Calculated properties

[r2SCAN+rVV10 on rev-vdW-DF2 geometries] uncoated RuAl(110) substrate, ordered monolayer of the carboxylic acid C7H5F9O2 (R-COOH → RCOO* + ½ H2, R = 1H,1H,2H,2H-perfluorohexyl) (remark: not checked against measurements; r2SCAN+rVV10's magnetism here may be an artefact; a small difference, which magnifies errors): energy change per molecule added on taking the packing density from 2.28 to 2.66 per nm² (negative if energy is released) = -1.1 eV, energy change per molecule added on taking the packing density from 2.66 to 3.19 per nm² (negative if energy is released) = -2.4 eV
[BEEF-vdW on rev-vdW-DF2 geometries] bare tetragonal SrTiO3(001), TiO2-ended, ordered monolayer of the thiol C12H26S (R-SH → RS* + H*, R = dodecyl, H* on a surface anion) (remark: not checked against measurements; a small difference, which magnifies errors; at one density or more, protons moved, so the layer isn't quite the equation's product): energy change per molecule added on taking the packing density from 3.30 to 4.95 per nm² (negative if energy is released) = -1.1 eV
[rev-vdW-DF2] bare wurtzite ZnO(10-10), ordered monolayer of the alcohol C18H38O (R-OH → RO* + H*, R = octadecyl, H* on a surface anion) (remark: not checked against measurements; a small difference, which magnifies errors; at one density or more, protons moved, so the layer isn't quite the equation's product): energy change per molecule added on taking the packing density from 2.98 to 3.98 per nm² (negative if energy is released) = -2.9 eV, energy change per molecule added on taking the packing density from 3.98 to 4.47 per nm² (negative if energy is released) = -3.0 eV
[r2SCAN+rVV10 on rev-vdW-DF2 geometries] bare Pt(111), ordered monolayer of the phosphonic acid C12H27O3P (R-PO(OH)2 → RPO3H* + ½ H2, R = dodecyl) (remark: not checked against measurements; a small difference, which magnifies errors; at one density or more, includes a rearrangement of the surface): energy change per molecule added on taking the packing density from 4.28 to 5.00 per nm² (negative if energy is released) = -2.3 eV
[BEEF-vdW on rev-vdW-DF2 geometries] bare Ir(111) substrate, ordered monolayer of the carboxylic acid C11H5F17O2 (R-COOH → RCOO* + ½ H2, R = 1H,1H,2H,2H-perfluorodecyl) (remark: not checked against measurements; a thicker slab probably binds a little more strongly; a small difference, which magnifies errors): energy change per molecule added on taking the packing density from 2.24 to 2.62 per nm² (negative if energy is released) = -2.3 eV, energy change per molecule added on taking the packing density from 2.62 to 3.14 per nm² (negative if energy is released) = -1.4 eV
[BEEF-vdW on rev-vdW-DF2 geometries] bare monoclinic ZrO2(-111), ordered monolayer of the carboxylic acid C12H22O2 (R-COOH → RCOO* + H*, R = undec-10-enyl, H* on a surface anion) (remark: not checked against measurements; a small difference, which magnifies errors): energy change per molecule added on taking the packing density from 2.25 to 4.51 per nm² (negative if energy is released) = -1.5 eV
[optB88-vdW on rev-vdW-DF2 geometries] bare TiN(100), ordered monolayer of the thiol C8H18S (R-SH → RS* + ½ H2, R = octyl) (remark: not checked against measurements; a small difference, which magnifies errors): energy change per molecule added on taking the packing density from 3.20 to 3.74 per nm² (negative if energy is released) = -1.7 eV